Relaxed structures from a DFT study of these cases:
- an O vacancy with added H near the interface of SiO2 on Si(001)
- an O vacancy near the interface of SiO2 on Si(001)

They can include metastable forms and reference structures, such as a clean host or a free molecule. Learned potentials proposed many of the starting structures, and made any amorphous part.

A periodic cell (H6O85Si166, charge +2), relaxed in r2SCAN:
257
Lattice="12.1738 0 0 0 12.1738 0 -0.3008 0.1299 29.8115" pbc="T T T"
O 0.984 8.329 -0.001
O 5.995 6.059 0.107
Si 9.374 11.255 0.09
O 3.824 1.382 0.21
Si 2.477 8.954 0.404
Si 2.269 0.932 0.528
O 10.434 10.096 0.467
Si 4.507 5.546 0.645
Si 11.742 7.679 0.622
Si 7.131 10.561 0.619
Si 5.3 1.914 0.702
Si 11.927 3.905 0.732
Si 7.482 6.612 0.666
Si 9.579 3.286 0.884
O 9.888 0.312 0.991
Si 2.334 10.984 1.675
Si 3.537 7.337 1.821
Si 6.129 0.069 1.921
Si 7.223 8.584 1.926
Si 10.921 9.433 1.909
Si 1.132 2.43 1.953
Si 8.436 4.961 2.034
Si 12.12 5.868 1.976
Si 4.838 3.727 2.077
Si 9.676 1.391 2.205
Si 4.189 11.548 3.142
Si 5.347 7.998 3.236
Si 0.531 10.406 3.159
Si 2.937 3.128 3.32
Si 1.786 6.629 3.255
Si 9.06 9.081 3.323
Si 7.825 0.675 3.427
Si 11.598 1.766 3.443
Si 6.666 4.271 3.409
Si 10.273 5.542 3.385
Si 1.143 8.535 4.539
Si 3.566 1.204 4.562
Si 6.014 6.166 4.639
Si 4.768 9.788 4.626
Si 10.902 3.661 4.691
Si 2.383 4.905 4.724
Si 8.462 10.948 4.662
Si -0.03 12.094 4.721
Si 7.228 2.466 4.786
Si 9.674 7.33 4.755
Si 1.802 0.586 6.018
Si 5.355 1.813 6.018
Si 4.224 5.513 6.037
Si 11.544 7.948 6.018
Si 2.948 9.135 5.973
Si 6.615 10.35 6.003
Si 10.281 11.534 6.044
Si 9.092 3.05 6.075
Si 0.545 4.281 6.051
Si 7.824 6.716 6.055
Si 9.69 1.204 7.396
Si 1.171 2.427 7.375
Si 4.803 3.658 7.376
Si 8.457 4.88 7.408
Si -0.055 6.109 7.393
Si 3.584 7.331 7.382
Si 7.228 8.541 7.401
Si 10.902 9.732 7.416
Si 2.38 10.943 7.385
Si 6.005 12.169 7.375
Si 7.843 0.603 8.729
Si 11.516 1.824 8.744
Si 2.994 3.048 8.742
Si 6.632 4.241 8.75
Si 10.292 5.492 8.757
Si 1.77 6.69 8.753
Si 5.414 7.918 8.759
Si 9.067 9.113 8.767
Si 0.552 10.365 8.76
Si 4.198 11.543 8.754
Si 3.608 1.22 10.103
Si 7.251 2.419 10.108
Si 10.909 3.651 10.111
Si 2.391 4.856 10.118
Si 6.025 6.07 10.108
Si 9.658 7.279 10.142
Si 1.145 8.517 10.095
Si 4.816 9.735 10.125
Si 8.461 10.962 10.097
Si -0.055 12.196 10.123
Si 2.974 9.094 11.442
Si 1.776 0.642 11.469
Si 5.441 1.798 11.48
Si 9.071 3.045 11.467
Si 0.578 4.223 11.48
Si 4.215 5.464 11.485
Si 7.834 6.65 11.511
Si 11.504 7.897 11.467
Si 6.653 10.346 11.473
Si 10.278 11.585 11.464
Si 2.381 10.95 12.739
Si 9.675 1.24 12.841
Si 4.836 3.626 12.835
Si -0.014 6.057 12.803
Si 3.596 7.296 12.835
Si 7.226 8.511 12.821
Si 10.845 9.735 12.79
Si 1.177 2.422 12.921
Si 8.435 4.806 12.894
Si 6.097 12.17 12.863
Si 10.346 5.442 14.132
Si 0.556 10.32 14.059
Si 4.207 11.491 14.1
Si 1.795 6.639 14.203
Si 5.4 7.95 14.195
Si 9.029 9.137 14.178
Si 7.914 0.65 14.284
Si 11.476 1.806 14.26
Si 3.053 3.03 14.255
Si 6.584 4.197 14.294
Si 9.74 7.278 15.427
Si 1.201 8.539 15.433
Si 3.723 1.133 15.52
Si 5.982 6.132 15.527
Si 11.984 12.031 15.522
Si 10.812 3.658 15.619
Si 4.826 9.778 15.587
Si 8.476 10.952 15.616
Si 2.488 4.875 15.652
Si 7.126 2.357 15.771
Si 1.911 12.196 16.406
Si 7.95 6.565 16.703
Si 11.518 8.062 16.723
Si 0.694 3.832 16.764
Si 2.874 9.38 16.841
Si 8.816 3.517 16.942
Si 6.464 10.914 16.871
Si 10.431 10.976 16.984
Si 5.51 1.064 17.073
Si 4.293 5.571 17.066
O 8.276 5.042 17.227
O 2.328 10.901 17.3
O 10.971 9.463 17.416
O 1.065 2.333 17.483
H 4.776 4.361 17.797
O -0.029 6.934 17.78
O 7.862 7.651 17.918
O 3.071 8.477 18.199
H 10.285 11.754 18.237
O 6.838 10.153 18.286
O 9.186 3.055 18.473
O 0.808 4.42 18.507
Si 4.115 7.316 18.694
O 10.486 5.342 18.908
Si -0.164 5.822 18.928
Si 7.025 8.649 18.876
Si 1.456 2.783 19.015
O 5.539 8.026 18.989
Si 4.418 1.533 19.211
O 3.033 2.52 19.197
Si 9.564 4.18 19.591
O 3.982 12.241 19.77
O 0.581 2.217 20.22
O 5.48 2.236 20.206
O 3.64 6.739 20.154
O 8.303 4.839 20.306
O 0.457 6.293 20.287
O 7.845 8.764 20.255
O 10.54 3.502 20.646
H 1.995 11.03 20.73
O 5.987 5.786 20.847
O 7.899 1.435 21.002
O 10.528 0.918 21.064
H 2.379 7.982 21.149
O 8.717 11.138 21.076
Si 3.323 11.512 21.104
Si 11.405 2.273 21.179
Si 4.629 6.432 21.44
Si 6.488 2.067 21.48
Si 7.233 5.004 21.504
Si 9.048 0.45 21.598
Si 8.116 9.709 21.553
O 4.219 10.282 21.657
Si 0.521 6.968 21.766
O 1.682 8.083 21.806
O 6.771 3.551 22.052
O 11.284 7.665 22.077
O 3.236 0.478 22.244
O 4.96 7.828 22.159
O 6.702 9.876 22.296
O 3.926 5.338 22.388
O 5.795 1.121 22.602
O 9.185 9.082 22.564
Si 5.194 9.375 22.578
O 11.77 2.67 22.694
O 0.762 5.699 22.727
O 7.784 5.878 22.743
O 9.003 0.554 23.209
Si 4.288 1.212 23.231
O 3.898 2.773 23.173
O 9.974 4.61 23.208
Si 10.373 8.263 23.269
Si 3.847 4.303 23.64
Si 10.977 3.519 23.854
Si 8.938 5.671 23.868
O 9.712 7.061 24.133
O 4.956 9.511 24.178
Si 1.043 5.31 24.267
O 11.298 9.155 24.254
O 11.277 0.261 24.44
O 2.431 4.52 24.367
Si 9.813 0.929 24.558
O 4.225 0.503 24.684
O 10.044 2.522 24.703
O 5.034 4.575 24.704
O -0.114 4.289 24.769
O 1.678 12.036 24.955
O 1.073 6.671 25.107
O 4.802 7.111 25.102
O 8.342 5.112 25.247
Si 5.422 8.57 25.429
O 7.048 8.545 25.57
Si 0.2 12.202 25.601
Si 3.063 0.14 25.765
O 9.022 0.429 25.846
Si 4.937 5.699 25.875
Si 11.168 9.418 25.864
O 9.57 9.467 26.085
O -0.264 10.801 26.305
Si 1.093 7.415 26.543
O 2.247 8.55 26.509
O 0.295 1.367 26.552
Si 8.056 9.287 26.613
O 2.893 1.437 26.724
Si 7.728 5.101 26.741
O 11.846 8.19 26.693
O 3.285 11.04 26.726
O 3.658 5.351 26.778
O 6.278 5.816 26.755
O 7.429 10.765 26.831
O 4.808 9.023 26.859
O 7.413 3.588 27.189
Si 8.265 12.107 27.17
Si 3.313 9.513 27.255
Si 1.541 1.974 27.449
O 1.744 3.597 27.594
O 7.276 1.063 27.738
O 8.745 5.885 27.733
O 1.375 6.255 27.658
Si 2.473 5.048 27.83
O 8.165 8.469 28.001
O 9.328 11.741 28.335
Si 7.283 2.536 28.4
Si 8.748 7.156 28.774
O 3.029 9.403 28.845
O 1.267 1.253 28.877
H -0.14 4.265 29.135
H 6.031 10.468 29.197
O 5.9 2.612 29.254
O 8.572 2.817 29.329
O 3.175 5.142 29.288
O 10.276 7.427 29.311

A periodic cell (H6O85Si166, charge +2), relaxed in r2SCAN:
257
Lattice="12.1738 0 0 0 12.1738 0 -0.3008 0.1299 29.8115" pbc="T T T"
O 0.986 8.335 0.014
O 5.978 6.103 0.085
Si 9.374 11.246 0.139
O 3.815 1.403 0.203
Si 2.477 8.961 0.434
Si 2.269 0.93 0.547
O 10.421 10.078 0.511
Si 4.495 5.565 0.628
Si 7.123 10.585 0.644
Si 5.304 1.926 0.672
Si 11.915 3.926 0.739
Si 7.467 6.661 0.651
Si 11.755 7.679 0.659
Si 9.562 3.295 0.878
O 9.896 0.311 1.025
Si 2.328 10.998 1.705
Si 3.527 7.345 1.84
Si 6.116 0.1 1.931
Si 7.207 8.61 1.947
Si 1.124 2.451 1.953
Si 8.422 4.995 2.014
Si 12.115 5.874 2.013
Si 10.92 9.431 1.955
Si 4.842 3.748 2.053
Si 9.667 1.413 2.219
Si 0.517 10.441 3.189
Si 4.178 11.586 3.165
Si 2.933 3.166 3.312
Si 1.774 6.661 3.285
Si 5.328 8.03 3.257
Si 7.807 0.716 3.441
Si 6.652 4.316 3.404
Si 10.243 5.577 3.395
Si 9.041 9.111 3.354
Si 11.583 1.811 3.458
Si 3.547 1.252 4.577
Si 1.127 8.575 4.568
Si 4.751 9.829 4.648
Si 10.872 3.705 4.71
Si 2.372 4.935 4.74
Si 5.993 6.201 4.657
Si 8.438 10.99 4.686
Si 12.119 12.142 4.743
Si 7.205 2.514 4.793
Si 9.646 7.362 4.782
Si 1.776 0.648 6.036
Si 5.331 1.873 6.037
Si 11.516 8.002 6.041
Si 2.928 9.191 5.999
Si 6.589 10.403 6.033
Si 9.056 3.106 6.098
Si 0.518 4.338 6.063
Si 4.201 5.56 6.062
Si 7.792 6.766 6.085
Si 10.25 11.595 6.071
Si 5.976 0.061 7.403
Si 9.65 1.268 7.429
Si 1.133 2.49 7.394
Si 4.769 3.71 7.41
Si 8.416 4.935 7.44
Si 12.094 6.168 7.414
Si 3.563 7.389 7.405
Si 7.194 8.596 7.436
Si 10.868 9.793 7.44
Si 2.352 11.007 7.406
Si 7.8 0.684 8.775
Si 11.478 1.901 8.769
Si 2.945 3.117 8.77
Si 6.585 4.316 8.793
Si 10.256 5.565 8.772
Si 1.744 6.766 8.774
Si 5.376 7.985 8.803
Si 9.029 9.192 8.8
Si 0.518 10.44 8.78
Si 4.164 11.616 8.78
Si -0.096 0.099 10.147
Si 3.546 1.288 10.133
Si 10.876 3.737 10.133
Si 2.361 4.941 10.144
Si 1.112 8.596 10.115
Si 8.415 11.043 10.14
Si 7.2 2.51 10.165
Si 5.97 6.139 10.17
Si 9.618 7.35 10.161
Si 4.776 9.815 10.161
Si 1.722 0.701 11.517
Si 5.355 1.895 11.514
Si 9.041 3.156 11.503
Si 0.545 4.328 11.498
Si 7.795 6.738 11.544
Si 11.459 7.988 11.475
Si 2.926 9.192 11.478
Si 6.598 10.449 11.519
Si 10.243 11.674 11.495
Si 4.148 5.548 11.564
Si -0.051 6.165 12.823
Si 7.174 8.598 12.85
Si 10.807 9.812 12.81
Si 2.299 11.005 12.817
Si 5.981 0.105 12.894
Si 9.64 1.349 12.863
Si 1.157 2.538 12.923
Si 4.772 3.706 12.926
Si 3.517 7.409 12.895
Si 8.417 4.921 12.952
Si 0.46 10.369 14.146
Si 7.818 0.809 14.242
Si 11.485 1.915 14.241
Si 10.336 5.609 14.196
Si 5.347 8.039 14.223
Si 8.981 9.253 14.184
Si 4.104 11.612 14.17
Si 6.567 4.278 14.34
Si 1.689 6.798 14.278
Si 2.977 3.072 14.363
Si 5.944 6.21 15.539
Si 9.707 7.453 15.516
Si 8.351 11.113 15.51
Si -0.141 12.182 15.491
Si 10.84 3.781 15.619
Si 1.021 8.608 15.648
Si 4.727 9.847 15.601
Si 3.554 1.159 15.676
Si 2.472 5.053 15.685
Si 7.15 2.47 15.84
Si 7.904 6.66 16.692
Si 0.673 4.143 16.796
Si 6.387 11.008 16.804
Si 10.251 11.458 16.82
Si 1.745 0.161 16.857
Si 2.801 9.427 16.904
Si 5.508 1.121 17.033
Si 8.892 3.666 16.989
Si 11.234 8.483 17.015
Si 4.293 5.639 17.099
O 8.319 5.177 17.27
O 10.71 9.977 17.382
O 2.281 10.891 17.423
H 4.724 4.389 17.792
O 7.787 7.749 17.901
H 10.019 0.171 17.991
O 1.207 0.886 18.221
O 1 3.47 18.23
O 6.776 10.261 18.228
O 3.016 8.486 18.25
O 9.453 3.299 18.486
O 11.399 7.905 18.576
Si 4.089 7.356 18.732
Si 6.948 8.768 18.819
O 5.488 8.123 19.03
Si 1.571 2.18 19.093
Si 4.579 1.393 19.222
O 3.179 2.272 19.252
O 10.306 5.748 19.497
Si 9.685 4.247 19.777
Si 11.38 6.873 19.766
O 4.271 12.065 19.807
O 0.718 6.391 20.124
O 5.602 2.153 20.22
O 3.67 6.729 20.187
O 7.801 8.902 20.175
O 0.798 2.075 20.501
O 8.297 4.536 20.496
O 10.814 3.531 20.638
H 2.173 10.913 20.636
O 5.994 5.669 20.834
O 7.996 1.513 21.076
Si 3.495 11.376 21.073
O 10.592 0.951 21.155
O 8.726 11.202 21.183
Si 11.558 2.255 21.268
Si 4.655 6.354 21.437
Si 6.529 2.007 21.537
O 11.365 7.528 21.534
H 2.252 8.632 21.457
Si 8.124 9.744 21.506
Si 7.174 4.872 21.585
Si 9.113 0.513 21.68
Si 0.835 6.883 21.67
O 4.289 10.088 21.663
O 1.863 8.02 22.09
O 3.339 0.302 22.245
O 6.65 3.476 22.209
O 5.09 7.688 22.225
O 9.306 8.962 22.273
O 3.916 5.258 22.368
O 6.794 9.777 22.403
O 5.87 0.981 22.61
Si 5.28 9.241 22.626
O 0.773 5.681 22.688
O 11.829 2.648 22.812
O 7.725 5.8 22.791
Si 10.458 8.126 22.944
O 3.958 2.646 23.123
Si 4.36 1.089 23.223
O 9.874 4.397 23.198
O 9.036 0.631 23.29
Si 3.861 4.176 23.584
Si 8.95 5.57 23.818
O 9.9 6.885 23.779
Si 10.995 3.482 23.926
O 11.431 8.947 23.936
Si 1.108 5.255 24.232
O 4.976 9.415 24.209
O 2.398 4.319 24.257
O 11.348 0.23 24.372
Si 9.906 0.92 24.618
O 4.296 0.436 24.702
O 5.016 4.49 24.672
O -0.161 4.413 24.77
O 10.172 2.491 24.882
O 1.761 11.961 24.907
O 1.347 6.621 25.019
O 4.788 7.028 25.145
O 8.459 5.215 25.295
Si 5.432 8.476 25.465
Si 0.267 12.089 25.515
O 7.062 8.44 25.558
Si 11.224 9.247 25.575
O 9.613 9.304 25.749
Si 3.119 12.251 25.762
O 9.177 0.36 25.909
Si 4.934 5.59 25.866
O -0.213 10.615 26.053
O 11.863 8.023 26.433
O 0.337 1.199 26.545
Si 1.165 7.334 26.465
Si 8.16 9.21 26.482
O 2.256 8.517 26.561
O 2.918 1.371 26.721
O 6.284 5.702 26.734
O 7.563 10.694 26.735
O 3.326 10.983 26.733
Si 7.767 5.059 26.756
O 3.654 5.207 26.753
O 4.832 8.95 26.894
O 7.492 3.515 27.131
Si 8.336 12.045 27.179
Si 3.343 9.468 27.291
Si 1.554 1.873 27.45
O 1.733 3.504 27.599
O 1.365 6.163 27.579
O 7.32 1 27.707
Si 2.464 4.961 27.815
O 8.729 5.821 27.812
O 8.362 8.447 27.884
Si 7.309 2.482 28.365
O 9.349 11.686 28.379
Si 8.785 7.153 28.777
O 1.268 1.179 28.884
O 3.05 9.395 28.879
H -0.147 4.317 29.148
O 5.906 2.567 29.192
H 6.058 10.493 29.197
O 8.566 2.791 29.328
O 3.161 5.146 29.267
O 10.305 7.398 29.341

A periodic cell (H6O85Si166, charge +2), relaxed in r2SCAN:
257
Lattice="12.1738 0 0 0 12.1738 0 -0.3008 0.1299 29.8115" pbc="T T T"
O 0.969 8.327 0.02
O 5.97 6.081 0.103
Si 9.379 11.252 0.104
O 3.818 1.401 0.233
Si 2.466 8.953 0.387
Si 2.266 0.939 0.526
O 10.419 10.076 0.488
Si 4.477 5.563 0.61
Si 7.463 6.635 0.649
Si 11.728 7.674 0.629
Si 7.126 10.582 0.613
Si 5.305 1.933 0.682
Si 11.905 3.924 0.723
Si 9.553 3.289 0.886
O 9.902 0.295 1.027
Si 2.326 10.992 1.699
Si 3.522 7.348 1.837
Si 6.121 0.085 1.926
Si 7.202 8.604 1.927
Si 10.904 9.434 1.935
Si 1.109 2.452 1.953
Si 8.411 4.979 2.027
Si 12.104 5.872 2.01
Si 4.822 3.751 2.068
Si 9.664 1.397 2.214
Si 4.18 11.571 3.145
Si 5.33 8.021 3.239
Si 0.516 10.42 3.166
Si 2.922 3.149 3.309
Si 1.767 6.653 3.265
Si 9.034 9.096 3.334
Si 7.806 0.695 3.434
Si 6.643 4.298 3.407
Si 10.239 5.561 3.392
Si 11.577 1.797 3.453
Si 3.551 1.23 4.574
Si 1.126 8.562 4.566
Si 4.752 9.814 4.641
Si 10.871 3.688 4.712
Si 2.358 4.92 4.736
Si 5.987 6.188 4.654
Si 8.442 10.97 4.682
Si 12.122 12.122 4.731
Si 7.205 2.49 4.791
Si 9.644 7.351 4.774
Si 1.775 0.622 6.022
Si 5.33 1.853 6.029
Si 4.197 5.538 6.046
Si 11.514 7.984 6.03
Si 2.931 9.174 5.987
Si 6.59 10.383 6.02
Si 9.055 3.085 6.089
Si 0.515 4.32 6.059
Si 7.794 6.746 6.073
Si 10.254 11.575 6.058
Si 5.979 0.039 7.393
Si 9.655 1.245 7.421
Si 1.137 2.464 7.383
Si 4.771 3.688 7.4
Si 8.419 4.913 7.431
Si 12.089 6.15 7.409
Si 3.56 7.364 7.394
Si 7.196 8.575 7.426
Si 10.874 9.774 7.433
Si 2.355 10.985 7.399
Si 7.799 0.663 8.757
Si 11.481 1.877 8.756
Si 2.951 3.093 8.753
Si 6.594 4.284 8.775
Si 10.261 5.534 8.764
Si 1.746 6.738 8.762
Si 5.381 7.951 8.782
Si 9.032 9.17 8.784
Si 0.521 10.419 8.772
Si 4.161 11.602 8.765
Si -0.081 0.08 10.135
Si 3.557 1.272 10.122
Si 10.882 3.705 10.127
Si 2.354 4.906 10.129
Si 5.976 6.103 10.146
Si 9.621 7.324 10.139
Si 1.116 8.567 10.098
Si 4.775 9.787 10.125
Si 8.425 11.025 10.118
Si 7.205 2.477 10.153
Si 1.731 0.707 11.503
Si 5.362 1.88 11.505
Si 9.049 3.111 11.485
Si 0.553 4.283 11.497
Si 4.162 5.501 11.53
Si 7.807 6.695 11.521
Si 11.466 7.948 11.46
Si 2.934 9.162 11.455
Si 6.592 10.426 11.476
Si 10.243 11.666 11.473
Si -0.054 6.121 12.806
Si 3.534 7.359 12.844
Si 7.17 8.571 12.785
Si 10.821 9.795 12.756
Si 2.336 11.006 12.763
Si 5.996 0.072 12.864
Si 9.678 1.326 12.866
Si 4.745 3.672 12.921
Si 8.421 4.871 12.923
Si 1.161 2.506 12.951
Si 8.976 9.226 14.118
Si 0.484 10.394 14.07
Si 7.836 0.757 14.204
Si 10.343 5.509 14.188
Si 1.732 6.719 14.235
Si 5.363 8.002 14.181
Si 4.121 11.592 14.155
Si 11.476 1.934 14.291
Si 6.564 4.242 14.299
Si 2.973 3.085 14.398
Si 9.694 7.404 15.385
Si 5.96 6.182 15.498
Si 1.083 8.602 15.459
Si 8.384 11.064 15.478
Si -0.124 12.158 15.475
Si 4.765 9.813 15.554
Si 3.571 1.133 15.665
Si 10.93 3.778 15.709
Si 2.385 4.997 15.732
Si 7.139 2.412 15.769
Si 7.935 6.619 16.672
Si 1.766 0.115 16.847
Si 11.316 8.384 16.783
Si 2.821 9.363 16.835
Si 6.43 10.958 16.799
Si 10.303 11.335 16.809
Si 8.87 3.582 16.912
Si 5.53 1.075 17.022
Si 4.296 5.597 17.039
O 8.262 5.093 17.146
Si 0.573 4.495 17.176
O 10.779 9.833 17.293
O 2.308 10.822 17.34
H 4.761 4.343 17.704
O 7.847 7.681 17.897
H 10.064 12.17 18.013
O 11.646 7.554 18.128
O 3.053 8.405 18.149
O 1.261 0.777 18.237
O 1.094 3.361 18.242
O 6.874 10.201 18.192
O 9.191 3.1 18.44
Si 11.829 6.055 18.707
Si 4.152 7.312 18.674
Si 7.024 8.714 18.829
O 10.346 5.457 18.975
O 5.532 8.111 18.956
Si 1.605 2.097 19.097
Si 4.624 1.343 19.238
O 3.216 2.182 19.271
Si 9.662 4.134 19.614
O 4.352 12.008 19.803
O 0.478 6.167 20.088
O 3.728 6.726 20.145
O 5.647 2.135 20.206
O 7.832 8.839 20.209
O 0.812 1.967 20.497
O 10.788 3.396 20.467
O 8.407 4.632 20.464
H 2.169 10.976 20.595
O 6.074 5.722 20.791
H 2.421 7.892 21.009
O 10.603 0.863 21.148
O 8.029 1.502 21.081
O 8.699 11.164 21.142
Si 3.496 11.37 21.059
Si 11.547 2.188 21.201
Si 4.714 6.349 21.406
Si 6.575 2.036 21.53
Si 7.266 4.929 21.543
Si 8.145 9.7 21.547
Si 0.554 6.854 21.559
O 1.68 8.008 21.612
Si 9.117 0.453 21.662
O 4.268 10.088 21.671
O 11.327 7.544 21.972
O 6.722 3.525 22.143
O 3.381 0.333 22.207
O 5.071 7.686 22.223
O 4.009 5.226 22.321
O 6.769 9.775 22.376
O 9.27 9.023 22.459
O 5.894 1.061 22.641
O 0.842 5.636 22.587
Si 5.264 9.244 22.61
O 11.773 2.654 22.729
O 7.765 5.854 22.775
Si 4.367 1.121 23.211
O 3.924 2.668 23.165
O 9.951 4.556 23.182
Si 10.446 8.189 23.154
O 9.027 0.559 23.276
Si 3.89 4.213 23.581
Si 8.961 5.653 23.847
Si 10.999 3.524 23.853
Si 1.103 5.301 24.137
O 9.769 7.028 24.069
O 11.349 9.1 24.156
O 4.979 9.422 24.204
O 2.468 4.471 24.292
O 11.307 0.243 24.44
Si 9.863 0.95 24.593
O 4.274 0.444 24.688
O -0.092 4.361 24.714
O 5.06 4.503 24.672
O 10.117 2.535 24.775
O 1.719 11.999 24.941
O 1.19 6.672 24.976
O 4.803 7.043 25.149
O 8.409 5.124 25.264
Si 5.438 8.496 25.457
O 7.066 8.476 25.596
Si 0.236 12.143 25.574
Si 3.102 12.274 25.75
Si 11.204 9.351 25.76
O 9.089 0.456 25.901
Si 4.957 5.602 25.855
O 9.607 9.412 26.014
O -0.224 10.722 26.241
Si 1.133 7.365 26.43
O 2.269 8.517 26.497
O 0.321 1.291 26.558
O 11.872 8.112 26.588
Si 8.105 9.254 26.572
O 2.92 1.39 26.729
Si 7.761 5.059 26.73
O 3.312 11.006 26.73
O 3.696 5.217 26.773
O 6.291 5.725 26.753
O 7.489 10.738 26.801
O 4.829 8.972 26.889
O 7.477 3.53 27.164
Si 3.33 9.478 27.24
Si 8.299 12.085 27.172
Si 1.559 1.918 27.435
O 1.386 6.197 27.549
O 1.742 3.538 27.616
O 7.279 1.01 27.768
Si 2.472 4.997 27.785
O 8.737 5.845 27.771
O 8.226 8.47 27.986
Si 7.292 2.501 28.381
O 9.345 11.726 28.359
Si 8.749 7.145 28.763
O 3.018 9.385 28.84
O 1.274 1.215 28.879
H -0.149 4.3 29.135
O 5.898 2.61 29.229
H 6.031 10.492 29.188
O 8.556 2.789 29.349
O 3.136 5.169 29.27
O 10.272 7.4 29.333
